Relaxed structures from a DFT study of an N vacancy near the interface of Al2O3 on Al0.25Ga0.75N(0001)

They can include metastable forms and reference structures, such as a clean host or a free molecule. Learned potentials proposed many of the starting structures, and made any amorphous part.

A reaction's end (Al71Ga56H5N74O79, charge +2), relaxed in r2SCAN:
285
Lattice="11.4785 0 0 -0.4415 11.47 0 -0.3357 -0.4538 23.5157" pbc="T T T"
N 3.477 0.896 0.009
N 8.706 2.425 0.141
N 5.566 3.196 0.057
N 2.519 4.008 0.109
N 10.899 4.81 0.094
N 0.79 10.102 0.054
N 0.336 1.7 0.188
N 4.727 6.293 0.223
N 6.925 8.593 0.193
N 3.943 9.333 0.246
N 6.529 0.178 0.304
N 1.723 7.084 0.262
N 10.024 7.856 0.324
N 9.109 10.929 0.318
H 7.852 5.656 0.505
Al 5.142 1.446 0.734
Ga 2.167 2.185 0.723
Ga 10.473 3.013 0.765
Ga 7.273 3.515 0.803
Ga 4.295 4.47 0.792
Ga 1.218 5.258 0.797
Al 3.463 7.59 0.849
Ga 2.556 10.632 0.757
Ga 10.953 11.352 0.807
Al 8.28 0.704 0.881
Ga 9.71 6.069 0.911
Ga 6.427 6.889 0.9
Ga 0.364 8.379 0.854
Ga 8.667 9.119 0.92
Al 5.646 9.86 0.861
N 5.162 1.403 2.669
N 2.142 2.176 2.692
N 10.504 2.98 2.704
N 7.388 3.739 2.704
N 4.3 4.5 2.736
N 1.221 5.311 2.744
N 3.385 7.565 2.729
N 5.654 9.901 2.741
N 2.543 10.674 2.713
N 10.939 11.38 2.743
N 8.23 0.697 2.751
N 9.604 6.025 2.8
N 6.508 6.812 2.786
N 0.381 8.314 2.786
N 8.716 9.102 2.823
Al 3.429 0.936 3.342
Al 6.492 0.193 3.351
Ga 0.361 1.7 3.363
Ga 8.742 2.469 3.386
Ga 5.602 3.196 3.354
Ga 2.528 3.978 3.355
Ga 10.954 4.74 3.414
Ga 7.822 5.515 3.399
Ga 4.716 6.287 3.392
Al 1.669 7.052 3.382
Ga 10.066 7.84 3.421
Ga 6.947 8.615 3.445
Ga 3.857 9.373 3.358
Ga 0.802 10.126 3.403
Ga 9.16 10.906 3.408
N 6.516 0.184 5.241
N 3.399 0.901 5.25
N 0.306 1.727 5.31
N 8.778 2.482 5.32
N 5.639 3.219 5.287
N 2.535 3.982 5.296
N 7.805 5.548 5.323
N 4.786 6.32 5.324
N 1.657 7.039 5.271
N 10.029 7.846 5.348
N 3.834 9.392 5.298
N 0.82 10.131 5.34
N 9.166 10.845 5.347
N 10.922 4.71 5.35
N 6.984 8.57 5.372
Ga 8.278 0.681 5.943
Ga 5.168 1.429 5.915
Ga 7.409 3.735 5.939
Ga 4.309 4.509 5.908
Ga 9.604 6.032 5.943
Al 6.522 6.813 5.929
Ga 3.418 7.59 5.931
Ga 5.622 9.877 5.933
Al 2.545 10.637 5.932
Ga 11.386 -0.078 5.972
Ga 2.093 2.194 5.954
Al 10.503 2.96 5.965
Ga 1.221 5.262 5.968
Ga 0.348 8.334 5.954
Al 8.731 9.096 5.954
N 4.269 4.497 7.836
N 6.533 6.81 7.804
N 8.753 9.103 7.838
N 2.566 10.608 7.825
N -0.059 -0.049 7.92
N 8.285 0.708 7.889
N 5.161 1.446 7.855
N 2.058 2.229 7.921
N 10.499 2.907 7.863
N 7.44 3.701 7.876
N 1.252 5.228 7.93
N 9.618 6.015 7.871
N 3.43 7.627 7.872
N 0.348 8.319 7.891
N 5.583 9.878 7.87
Ga 5.627 3.236 8.447
Ga 4.756 6.302 8.423
Ga 6.503 0.194 8.512
Ga 3.394 0.922 8.514
Al 0.332 1.689 8.548
Al 8.751 2.45 8.472
Al 2.572 3.969 8.485
Ga 10.909 4.721 8.516
Ga 7.839 5.527 8.479
Ga 1.679 7.056 8.518
Ga 10.059 7.798 8.518
Ga 6.962 8.621 8.454
Al 3.854 9.381 8.481
Ga 0.808 10.099 8.546
Ga 9.196 10.889 8.514
N 8.784 2.467 10.35
N 4.768 6.279 10.336
N 5.607 3.269 10.376
N 2.657 3.977 10.389
N 7.816 5.537 10.419
N 6.94 8.695 10.382
N 3.857 9.414 10.373
N 6.468 0.202 10.468
N 3.37 0.887 10.477
N 0.307 1.679 10.489
N 10.883 4.697 10.482
N 1.696 7.029 10.485
N 10.064 7.763 10.458
N 0.851 10.047 10.506
N 9.216 10.887 10.456
Ga 7.411 3.715 10.913
Ga 1.243 5.199 10.891
Ga 5.128 1.508 11.02
Al 10.467 2.929 11.043
Al 4.386 4.561 10.983
Ga 6.504 6.861 10.961
Ga 3.496 7.598 10.979
Ga 8.748 9.109 11.004
Al 5.599 9.904 10.993
Ga 8.283 0.688 11.072
Ga 2.087 2.225 11.058
Ga 0.343 8.259 11.146
Al 2.555 10.599 11.113
Ga -0.058 -0.182 11.192
Ga 9.546 6.011 11.168
H 8.32 0.712 12.607
O 7.348 3.358 12.74
O 4.757 4.76 12.741
O 1.197 4.984 12.722
O 6.597 7.327 12.73
O 5.345 9.892 12.732
O 4.745 2.001 12.838
O 3.87 7.467 12.783
O 9.066 8.963 12.826
O 10.427 2.967 12.868
O 2.597 10.787 12.909
O 1.87 2.403 12.98
O 9.016 6.112 12.998
O 0.244 7.877 13.046
O -0.243 10.726 12.998
Al 8.157 7.642 13.547
Al 5.697 3.372 13.594
Al 8.777 2.827 13.723
Al 0.535 3.554 13.66
Al 5.321 8.279 13.691
Al 3.995 6.018 13.8
Al 0.86 6.376 13.77
Al 4.176 10.721 13.825
Al 10.576 9.184 13.941
Al 3.323 2.138 13.959
Al 1.15 11.149 14.184
O 8.706 1.277 14.64
O -0.336 5.354 14.591
O 2.414 6.167 14.67
O 5.553 0.38 14.817
O 4.117 3.529 14.8
Al 9.36 5.699 14.764
O 6.969 8.554 14.754
O 5.103 6.761 14.927
O 4.24 9.292 14.863
O 3.104 0.684 15.001
O 9.032 3.95 15.015
O 9.622 7.602 14.974
O 0.455 0.796 15.072
O 6.68 2.888 15.056
O 0.773 9.647 15.126
O 9.486 10.185 15.128
Al 10.182 0.436 15.263
Al 7.049 1.078 15.429
O 0.873 3.349 15.404
O 7.547 5.855 15.517
Al 8.001 9.547 15.834
Al 6.518 7.228 15.998
Al 7.504 4.125 16.107
Al 4.516 0.744 16.34
Al -0.081 4.735 16.311
Al 2.361 6.353 16.432
O 7.266 11.007 16.415
Al 0.561 1.924 16.549
Al 4.297 3.852 16.519
Al 4.041 9.025 16.549
O 10.331 1.257 16.802
O 9.779 5.698 16.771
O 2.527 8.097 16.768
Al 1.011 9.125 16.773
O 0.756 6.122 16.922
Al 9.663 7.49 16.863
O 6.143 1.34 17.039
O 8.004 8.177 16.98
O 3.805 2.266 17.115
O 5.894 4.414 17.101
O 5.327 7.951 17.228
O 3.264 5.1 17.306
O 10.827 8.778 17.299
O 3.953 10.655 17.304
O -0.21 3.414 17.554
O 8.49 3.693 17.611
Al 7.149 0.283 17.93
Al 9.6 2.374 17.935
O 1.518 1.351 18.029
Al 9.122 5.252 18.428
O 1.576 9.816 18.378
O 8.47 1.108 18.655
Al 3.205 2.216 18.766
O 9.721 7.09 18.842
Al 5.828 4.549 18.855
Al 5.077 7.586 18.939
Al 10.285 9.226 18.954
Al 1.519 -0.083 19.117
O 5.904 10.685 19.095
Al 2.928 5.219 19.244
O 8.687 10.017 19.237
Al 4.082 10.569 19.209
O -0.637 10.94 19.186
Al 0.262 3.359 19.333
O 2.097 3.592 19.253
O 7.469 5.173 19.346
O 4.665 5.915 19.296
O 3.752 8.723 19.296
O 1.686 6.552 19.391
O 3.402 0.536 19.482
O 10.52 2.08 19.5
O 4.797 3.237 19.513
O 10.6 4.828 19.517
Al 1.945 8.362 19.524
Al 9.83 0.397 19.564
Al -0.188 6.577 19.672
Al 7.109 9.579 19.718
O 6.515 7.971 19.826
O 0.107 8.432 19.947
O 1.578 -0.338 21.026
Al 7.584 5.072 21.09
O 6.682 1.982 21.201
O 0.522 3.54 21.233
O 3.093 5.025 21.187
O 3.985 10.535 21.198
O 9.262 0.536 21.299
Al 5.215 2.874 21.346
O 2.035 8.586 21.348
O 3.426 2.217 21.438
O 10.801 6.298 21.449
Al 3.187 0.384 21.537
O 8.832 3.842 21.484
O 5.896 4.704 21.531
O 7.234 9.636 21.503
O 4.821 7.551 21.615
O 9.999 9.174 21.632
Al 0.465 9.516 21.617
Al 8.292 2.043 21.748
Al 2.233 3.557 21.731
Al 10.557 4.49 21.666
O 7.98 6.724 21.677
Al 6.608 7.967 21.756
Al 4.503 5.808 21.863
Al 3.66 8.924 21.888
Al 9.608 7.445 22.01
Al 8.736 10.389 22.012
H -0.002 1.224 22.681
H 6.209 -0.292 22.793
H 1.356 6.662 22.757

A reaction's end (Al71Ga56H5N74O79, charge +2), relaxed in r2SCAN:
285
Lattice="11.4785 0 0 -0.4415 11.47 0 -0.3357 -0.4538 23.5157" pbc="T T T"
N 3.482 0.911 0.008
N 8.676 2.488 0.083
N 2.504 4.012 0.107
Ga 7.295 3.958 0.088
N 10.896 4.819 0.095
N 0.784 10.105 0.056
N 0.323 1.709 0.192
N 4.715 6.298 0.217
N 6.923 8.563 0.195
N 3.942 9.34 0.245
N 6.526 0.182 0.299
N 1.723 7.09 0.266
N 10.008 7.846 0.329
N 9.088 10.96 0.323
Al 5.17 1.483 0.713
Ga 2.159 2.189 0.722
Ga 10.442 3.025 0.753
Ga 4.285 4.478 0.775
Ga 1.207 5.267 0.799
Al 3.47 7.596 0.849
Ga 2.558 10.642 0.754
Ga 10.942 11.359 0.807
Al 8.256 0.778 0.865
Ga 9.637 6.038 0.894
Ga 6.484 6.788 0.872
Ga 0.354 8.375 0.854
Ga 8.655 9.126 0.915
Al 5.653 9.851 0.859
H 7.588 3.692 1.978
N 8.236 0.714 2.747
N 5.17 1.416 2.656
N 2.146 2.18 2.691
N 10.5 2.98 2.703
N 4.309 4.498 2.725
N 1.221 5.313 2.746
N 3.39 7.567 2.73
N 5.658 9.908 2.74
N 2.548 10.679 2.711
N 10.94 11.383 2.744
N 9.602 6.027 2.8
N 6.517 6.807 2.784
N 0.384 8.318 2.786
N 8.716 9.105 2.82
N 7.422 3.732 2.977
Al 6.499 0.202 3.345
Al 3.436 0.94 3.334
Ga 0.368 1.704 3.36
Ga 5.582 3.187 3.374
Ga 2.532 3.984 3.352
Ga 10.953 4.742 3.414
Ga 4.725 6.289 3.386
Al 1.673 7.055 3.381
Ga 10.071 7.844 3.413
Ga 6.945 8.615 3.436
Ga 3.862 9.377 3.355
Ga 0.805 10.131 3.4
Ga 9.159 10.906 3.4
Ga 8.794 2.424 3.47
Ga 7.841 5.571 3.468
N 6.522 0.189 5.239
N 3.407 0.904 5.246
N 0.313 1.73 5.311
N 5.638 3.221 5.307
N 2.541 3.986 5.294
N 4.793 6.322 5.323
N 1.661 7.042 5.271
N 10.034 7.848 5.345
N 3.838 9.395 5.296
N 0.824 10.135 5.338
N 9.169 10.845 5.344
N 8.798 2.468 5.383
N 10.925 4.71 5.354
N 7.814 5.564 5.377
N 6.986 8.573 5.369
Ga 5.173 1.429 5.923
Ga 4.311 4.514 5.916
Al 6.521 6.824 5.947
Ga 3.422 7.592 5.929
Ga 5.626 9.881 5.93
Al 2.55 10.64 5.929
Ga 11.389 -0.075 5.97
Ga 8.282 0.668 5.965
Ga 2.101 2.196 5.951
Al 10.521 2.962 5.989
Ga 7.414 3.736 5.956
Ga 1.226 5.264 5.967
Ga 9.619 6.039 5.962
Ga 0.352 8.338 5.951
Al 8.734 9.096 5.951
N 4.272 4.501 7.842
N 6.532 6.817 7.819
N 8.757 9.104 7.837
N 2.57 10.61 7.823
N -0.056 -0.047 7.92
N 8.288 0.704 7.906
N 5.165 1.446 7.862
N 2.063 2.231 7.92
N 10.511 2.91 7.881
N 7.443 3.703 7.891
N 1.257 5.23 7.93
N 9.627 6.018 7.886
N 3.433 7.629 7.871
N 0.352 8.321 7.89
N 5.586 9.881 7.868
Ga 4.756 6.306 8.429
Ga 6.505 0.193 8.52
Ga 3.398 0.922 8.514
Al 8.757 2.449 8.478
Ga 5.629 3.238 8.451
Al 2.576 3.971 8.487
Ga 10.917 4.725 8.527
Ga 7.843 5.531 8.482
Ga 1.682 7.058 8.517
Ga 10.064 7.803 8.522
Ga 6.965 8.626 8.457
Al 3.857 9.383 8.479
Ga 0.812 10.1 8.543
Ga 9.202 10.887 8.52
Al 0.34 1.688 8.553
N 4.768 6.281 10.34
N 8.787 2.467 10.355
N 5.609 3.269 10.38
N 2.66 3.976 10.39
N 7.818 5.539 10.422
N 6.943 8.697 10.385
N 3.86 9.415 10.372
N 6.47 0.203 10.475
N 3.373 0.888 10.477
N 0.311 1.678 10.493
N 10.887 4.699 10.49
N 1.698 7.03 10.485
N 10.068 7.766 10.461
N 0.854 10.048 10.504
N 9.22 10.887 10.46
Ga 7.414 3.717 10.913
Ga 1.248 5.2 10.893
Ga 5.13 1.508 11.021
Al 10.471 2.928 11.045
Al 4.388 4.562 10.984
Ga 6.506 6.861 10.961
Ga 3.498 7.599 10.98
Ga 8.751 9.111 11.007
Al 5.601 9.905 10.994
Ga 8.287 0.689 11.074
Ga 2.09 2.225 11.059
Ga 0.347 8.26 11.146
Al 2.557 10.6 11.111
Ga -0.054 -0.182 11.193
Ga 9.549 6.012 11.168
H 8.327 0.715 12.61
O 7.349 3.356 12.739
O 4.758 4.76 12.742
O 1.204 4.981 12.723
O 6.597 7.325 12.73
O 5.346 9.89 12.732
O 4.744 1.999 12.837
O 3.869 7.467 12.784
O 9.065 8.962 12.827
O 10.43 2.964 12.869
O 2.597 10.786 12.906
O 1.869 2.399 12.98
O 9.016 6.11 12.996
O 0.246 7.875 13.045
O -0.243 10.723 12.998
Al 8.157 7.64 13.545
Al 5.696 3.371 13.591
Al 8.779 2.823 13.719
Al 0.537 3.553 13.659
Al 5.321 8.276 13.69
Al 3.995 6.017 13.8
Al 0.862 6.374 13.767
Al 4.174 10.717 13.821
Al 10.576 9.182 13.94
Al 3.323 2.134 13.957
Al 1.149 11.149 14.183
O 8.704 1.276 14.642
O -0.334 5.35 14.587
O 2.414 6.165 14.668
O 5.549 0.378 14.814
O 4.114 3.526 14.795
Al 9.361 5.695 14.758
O 6.966 8.553 14.751
O 5.103 6.759 14.926
O 4.239 9.289 14.86
O 3.099 0.68 14.999
O 9.031 3.947 15.011
O 9.624 7.6 14.967
O 0.447 0.794 15.072
O 6.678 2.885 15.052
O 0.774 9.647 15.123
O 9.484 10.18 15.127
Al 10.176 0.43 15.263
Al 7.045 1.078 15.425
O 0.873 3.344 15.404
O 7.547 5.854 15.511
Al 7.997 9.545 15.831
Al 6.518 7.226 15.995
Al 7.502 4.124 16.098
Al 4.511 0.74 16.335
Al -0.081 4.729 16.306
Al 2.361 6.349 16.43
O 7.262 11.005 16.413
Al 0.551 1.919 16.545
Al 4.293 3.846 16.512
Al 4.041 9.02 16.545
O 10.323 1.242 16.809
O 9.78 5.699 16.761
O 2.527 8.092 16.762
Al 1.014 9.122 16.769
O 0.759 6.11 16.925
Al 9.665 7.491 16.85
O 6.137 1.339 17.035
O 8.004 8.173 16.973
O 3.795 2.26 17.106
O 5.889 4.412 17.086
O 5.328 7.95 17.226
O 3.266 5.096 17.3
O 10.832 8.773 17.289
O 3.954 10.65 17.298
O -0.224 3.405 17.545
O 8.485 3.694 17.604
Al 7.142 0.28 17.924
Al 9.592 2.373 17.929
O 1.508 1.345 18.024
Al 9.124 5.257 18.41
O 1.578 9.809 18.374
O 8.457 1.111 18.657
Al 3.163 2.203 18.743
Al 5.823 4.558 18.837
O 9.723 7.103 18.832
Al 5.074 7.588 18.938
Al 10.277 9.208 18.944
Al 1.515 -0.094 19.112
O 5.898 10.691 19.099
O 2.08 3.596 19.229
Al 2.924 5.214 19.233
O 8.681 10.012 19.218
Al 4.074 10.567 19.202
O -0.638 10.925 19.166
Al 0.247 3.366 19.327
O 7.465 5.195 19.313
O 4.661 5.917 19.288
O 3.749 8.724 19.292
O 1.688 6.553 19.391
Al 9.831 0.378 19.533
O 3.391 0.528 19.465
O 10.509 2.077 19.498
O 4.788 3.243 19.491
O 10.602 4.841 19.492
Al 1.944 8.362 19.525
Al -0.188 6.58 19.664
Al 7.106 9.581 19.718
O 6.51 7.975 19.825
O 0.104 8.432 19.946
O 1.566 -0.341 21.021
Al 7.598 5.107 21.05
O 6.705 2.086 21.212
O 0.514 3.551 21.223
O 3.102 5.008 21.177
O 3.976 10.542 21.194
O 9.268 0.516 21.27
Al 5.163 2.875 21.291
O 2.032 8.589 21.349
O 3.388 2.209 21.397
O 8.846 3.861 21.437
O 10.802 6.304 21.442
Al 3.169 0.38 21.539
O 5.906 4.723 21.507
O 7.228 9.641 21.502
O 4.813 7.558 21.607
O 9.995 9.177 21.636
Al 0.458 9.515 21.62
Al 8.348 2.033 21.677
Al 2.219 3.557 21.734
Al 10.564 4.505 21.68
O 7.989 6.744 21.651
Al 6.603 7.97 21.762
Al 4.493 5.819 21.864
Al 3.656 8.931 21.891
Al 9.61 7.449 22.016
Al 8.731 10.387 22.022
H -0.012 1.23 22.686
H 6.209 -0.304 22.788
H 1.357 6.669 22.761
N 5.2 2.767 23.494

A reaction's end (Al71Ga56H5N74O79, charge +2), relaxed in HSE06:
285
Lattice="11.4785 0 0 -0.4415 11.47 0 -0.3357 -0.4538 23.5157" pbc="T T T"
N 3.475 0.896 0.012
N 8.706 2.425 0.149
N 5.564 3.196 0.068
N 2.52 4.007 0.109
N 10.901 4.809 0.101
N 0.79 10.103 0.06
N 0.336 1.701 0.198
N 4.724 6.293 0.227
N 6.924 8.595 0.196
N 3.941 9.334 0.247
N 6.527 0.179 0.312
N 1.721 7.085 0.271
N 10.023 7.856 0.327
N 9.11 10.929 0.319
H 7.854 5.652 0.504
Al 5.138 1.446 0.738
Ga 2.168 2.186 0.727
Ga 10.473 3.013 0.772
Ga 7.269 3.504 0.811
Ga 4.293 4.471 0.795
Ga 1.22 5.258 0.799
Ga 2.556 10.633 0.759
Ga 10.952 11.353 0.812
Al 8.28 0.701 0.886
Ga 9.716 6.071 0.915
Ga 6.418 6.898 0.904
Al 3.461 7.592 0.853
Ga 0.364 8.38 0.858
Ga 8.665 9.12 0.921
Al 5.644 9.861 0.865
N 5.16 1.404 2.673
N 2.142 2.178 2.696
N 10.503 2.981 2.71
N 7.387 3.738 2.708
N 4.299 4.501 2.739
N 1.221 5.31 2.747
N 3.385 7.567 2.733
N 5.652 9.9 2.744
N 2.542 10.675 2.715
N 10.938 11.38 2.748
N 8.231 0.696 2.755
N 9.604 6.026 2.802
N 6.506 6.814 2.789
N 0.379 8.316 2.79
N 8.715 9.102 2.824
Al 3.428 0.936 3.345
Al 6.491 0.192 3.351
Ga 0.36 1.701 3.366
Ga 8.741 2.47 3.388
Ga 5.601 3.197 3.357
Ga 2.529 3.98 3.359
Ga 10.954 4.741 3.417
Ga 7.821 5.517 3.398
Ga 4.715 6.289 3.394
Al 1.667 7.052 3.384
Ga 10.065 7.84 3.424
Ga 6.947 8.615 3.447
Ga 3.855 9.376 3.359
Ga 0.802 10.128 3.406
Ga 9.159 10.904 3.411
N 6.516 0.185 5.242
N 3.398 0.903 5.253
N 0.305 1.728 5.312
N 8.777 2.482 5.322
N 5.638 3.22 5.289
N 2.535 3.983 5.298
N 7.805 5.549 5.323
N 4.785 6.321 5.326
N 1.657 7.04 5.273
N 3.834 9.393 5.299
N 0.819 10.133 5.342
N 9.166 10.846 5.349
N 10.922 4.712 5.352
N 10.029 7.847 5.351
N 6.983 8.572 5.373
Ga 8.278 0.682 5.943
Ga 5.168 1.429 5.914
Ga 7.408 3.737 5.939
Ga 4.308 4.511 5.91
Ga 9.602 6.033 5.945
Al 6.522 6.814 5.93
Ga 3.418 7.592 5.932
Ga 5.621 9.879 5.933
Al 2.545 10.638 5.932
Ga 11.385 -0.075 5.974
Ga 2.09 2.197 5.955
Al 10.502 2.961 5.964
Ga 1.221 5.261 5.968
Ga 0.348 8.336 5.954
Al 8.73 9.097 5.956
N 4.268 4.499 7.837
N 6.532 6.811 7.805
N 8.752 9.106 7.839
N 2.565 10.61 7.825
N -0.059 -0.048 7.921
N 8.284 0.71 7.888
N 5.16 1.447 7.854
N 2.057 2.231 7.921
N 10.499 2.909 7.862
N 7.436 3.705 7.875
N 1.251 5.231 7.93
N 9.618 6.017 7.872
N 3.43 7.627 7.873
N 0.349 8.32 7.891
N 5.583 9.881 7.868
Ga 5.625 3.237 8.446
Ga 4.756 6.303 8.423
Ga 6.502 0.196 8.511
Ga 3.394 0.923 8.511
Al 0.33 1.691 8.548
Al 8.75 2.453 8.467
Al 2.571 3.972 8.485
Ga 10.908 4.722 8.514
Ga 7.84 5.529 8.478
Ga 1.679 7.058 8.518
Ga 10.059 7.8 8.516
Ga 6.96 8.623 8.45
Al 3.854 9.383 8.477
Ga 0.809 10.1 8.545
Ga 9.195 10.893 8.514
N 8.782 2.475 10.342
N 4.769 6.28 10.337
N 5.606 3.27 10.374
N 2.655 3.979 10.389
N 7.813 5.54 10.417
N 6.94 8.698 10.378
N 3.856 9.415 10.369
N 6.468 0.206 10.467
N 3.369 0.89 10.473
N 0.306 1.681 10.49
N 10.881 4.702 10.478
N 1.696 7.03 10.484
N 10.064 7.765 10.455
N 0.851 10.047 10.504
N 9.216 10.889 10.455
Ga 7.408 3.719 10.91
Ga 1.24 5.2 10.891
Ga 5.127 1.509 11.016
Al 10.465 2.933 11.037
Al 4.385 4.561 10.983
Ga 6.504 6.865 10.961
Ga 3.497 7.599 10.975
Ga 8.749 9.111 11.002
Al 5.597 9.907 10.988
Ga 8.286 0.696 11.06
Ga 2.086 2.227 11.056
Ga 0.343 8.258 11.145
Al 2.555 10.602 11.108
Ga -0.056 -0.181 11.189
Ga 9.543 6.014 11.164
H 8.334 0.748 12.601
O 7.342 3.358 12.735
O 4.749 4.755 12.746
O 1.184 4.982 12.72
O 6.604 7.34 12.726
O 5.338 9.898 12.727
O 4.746 1.997 12.832
O 3.88 7.473 12.776
O 9.073 8.963 12.823
O 10.423 2.968 12.862
O 2.596 10.79 12.904
O 1.876 2.406 12.98
O 9.016 6.12 12.996
O 0.247 7.874 13.045
O -0.237 10.726 12.997
Al 8.163 7.647 13.546
Al 5.695 3.364 13.595
Al 8.769 2.826 13.72
Al 0.53 3.55 13.654
Al 5.327 8.287 13.686
Al 4.005 6.031 13.793
Al 0.859 6.371 13.77
Al 4.171 10.725 13.824
Al 10.581 9.186 13.937
Al 3.329 2.126 13.954
Al 1.15 11.141 14.186
O 8.712 1.276 14.637
O -0.339 5.359 14.59
O 2.422 6.164 14.659
O 6.975 8.558 14.75
O 5.556 0.38 14.814
O 4.129 3.503 14.806
Al 9.357 5.703 14.761
O 5.11 6.772 14.919
O 4.246 9.297 14.861
O 3.114 0.67 14.993
O 9.027 3.956 15.005
O 9.614 7.604 14.975
O 0.461 0.789 15.08
O 6.693 2.885 15.051
O 0.769 9.64 15.126
O 9.494 10.187 15.122
Al 10.187 0.436 15.262
Al 7.055 1.074 15.423
O 0.85 3.344 15.399
O 7.547 5.858 15.528
Al 8.014 9.543 15.825
Al 6.522 7.236 15.992
Al 7.51 4.126 16.105
Al 4.525 0.736 16.336
Al -0.084 4.733 16.305
Al 2.367 6.342 16.424
O 7.278 11.004 16.405
Al 4.306 3.835 16.523
Al 4.042 9.02 16.544
Al 0.557 1.925 16.551
O 10.334 1.262 16.798
O 9.782 5.695 16.768
O 2.529 8.09 16.758
Al 1.009 9.109 16.769
O 0.764 6.113 16.909
Al 9.658 7.484 16.865
O 6.151 1.327 17.031
O 8.005 8.182 16.976
O 3.81 2.251 17.12
O 5.898 4.399 17.104
O 5.327 7.948 17.226
O 3.269 5.088 17.301
O 10.826 8.769 17.302
O 3.956 10.648 17.303
O -0.205 3.414 17.556
O 8.498 3.692 17.608
Al 7.158 0.271 17.919
Al 9.604 2.372 17.934
O 1.517 1.352 18.035
Al 9.128 5.245 18.426
O 1.568 9.805 18.375
O 8.476 1.099 18.646
Al 3.193 2.208 18.763
O 9.721 7.075 18.836
Al 5.826 4.549 18.856
Al 5.074 7.588 18.938
Al 10.294 9.233 18.953
Al 1.523 -0.09 19.116
O 5.908 10.68 19.089
Al 2.93 5.214 19.242
Al 4.083 10.564 19.204
O -0.636 10.943 19.188
Al 0.26 3.358 19.334
O 2.097 3.589 19.259
O 7.471 5.161 19.349
O 4.663 5.918 19.29
O 3.747 8.722 19.295
O 8.695 10.012 19.252
O 1.681 6.55 19.389
O 3.398 0.529 19.48
O 10.518 2.08 19.498
O 4.794 3.242 19.516
O 10.601 4.824 19.52
Al 1.94 8.358 19.526
Al 9.83 0.398 19.567
Al -0.194 6.573 19.673
Al 7.112 9.579 19.723
O 6.506 7.978 19.831
O 0.101 8.427 19.951
O 1.58 -0.345 21.025
Al 7.584 5.071 21.092
O 6.682 1.998 21.21
O 0.523 3.543 21.234
O 3.098 5.021 21.186
O 3.982 10.532 21.196
O 9.257 0.538 21.301
Al 5.211 2.88 21.341
O 2.032 8.583 21.348
O 3.427 2.212 21.437
O 10.791 6.295 21.448
Al 3.186 0.379 21.536
O 8.832 3.844 21.495
O 5.895 4.708 21.533
O 7.237 9.633 21.505
O 4.818 7.55 21.62
O 10.003 9.174 21.642
Al 0.466 9.515 21.622
Al 2.236 3.555 21.727
Al 10.557 4.489 21.67
O 7.976 6.725 21.679
Al 8.289 2.045 21.758
Al 6.605 7.967 21.759
Al 4.502 5.808 21.867
Al 3.656 8.923 21.887
Al 9.605 7.445 22.012
Al 8.738 10.388 22.012
H -0.004 1.226 22.694
H 6.207 -0.293 22.803
H 1.358 6.666 22.767
